DFT results

compound, space group, system, functional, remark, work function φ [eV]
RbKPtTe₂(1 0 0) surface, "Imm2, No. 44", 4.0 Å thick, GGA-PBEsol, doubtful, 3.43
Ca₃Ga₄Si₂(1 1 0) surface, "C2/m, No. 12", 7.8 Å thick, GGA-PBEsol, -, 4.02
La₃IrSn₃Ge₂(101̄0) surface, "P6̄2m, No. 189", 19.8 Å thick, mBEEF, "doubtful: the cells may differ in a second way, such as a distortion that only some of them made, so their differences needn't come from the stated change", 2.80
AgNiO₂, -, "(001) slab, ≈7-Å-thick layer with the outermost Ag substituted by Au, indices in the ordered crystal's lattice basis", GGA-PBEsol, -, 5.30
MgAgCuIn, F-43m, "(110) surface, 6.9 Å film", r²SCAN, "doubtful: the cells may differ in a second way, such as a distortion that only some of them made, so their differences needn't come from the stated change", 4.31
Sc₆GeSe₂S₃(0 1 0) surface, "C2/m, No. 12", 16.8 Å thick, r²SCAN, -, 2.98
Rh4NiZn, -, "(100) film, about 13 Å thick (on the ordered crystal's own axes), with Fe for the outermost Ni", GGA-PBEsol, -, 5.14
YCuPb, -, "(10-10) film, about 8 Å thick, with Ag for the outermost Cu", HSE06, -, 4.50
Au3InGaSb, P21/m, "(100) surface, 7.7 Å film", r²SCAN+D3(BJ), doubtful, 4.39
NiAu₃(1 1 0) surface, "P4/mmm, No. 123", 10.2 Å thick, LDA, -, 5.54
Hf₂Zn₃(0 0 1) surface, "Cmcm, No. 63", 4.2 Å thick, GGA-PBEsol, -, 4.10
La₃Ag₂Ga₄(0 1 0) surface, "C2/m, No. 12", 9.2 Å thick, SOGGA, -, 3.44
Ti2NbGe6, -, "(001) film, about 14 Å thick ({0001} on the underlying hexagonal axes), with Zr for the outermost Ti", optB88-vdW, -, 3.75
Ta₃W₅(1 1 0) surface, "P4/mmm, No. 123", 4.5 Å thick, HISS, -, 4.87
NbRu3Ge2, P4/mmm, "(110) surface, 10.6 Å film", TASK, -, 4.14
CaCdPb(101̄0) surface, "P6̄2m, No. 189", 6.7 Å thick, LDA, -, 2.96
Hf₃WC₄(0 1 0) surface, "C2/m, No. 12", 4.8 Å thick, r²SCAN+SOC, -, 3.70
SrZn₂(101̄0) surface, "P6₃/mmc, No. 194", 15.0 Å thick, GGA-PBEsol, -, 2.48
BaAu3Si, I4mm, "(100) surface, 4.7 Å film", HSE06, -, 3.26
Ti₄CoGe₃(1 0 1) surface, "I4/mcm, No. 140", 4.4 Å thick, GGA-PBEsol, -, 4.26
Rh₄Pd, -, "(001) slab, thickness ≈ 14 Å, indexed as {110} in the underlying cubic cell, Co substituted for the outermost Rh", GGA-PBEsol, -, 4.56
YAuSi(112̄0) surface, "P6̄m2, No. 187", 10.7 Å thick, GGA-PBEsol, -, 4.11
TiIr₂RhAl₄(112̄0) surface, "R3̄m, No. 166", 8.5 Å thick, GGA-PBEsol, not the ground state, 4.61
RuIr₂Co₂(101̄0) surface, "P3̄m1, No. 164", 6.9 Å thick, LDA, -, 4.78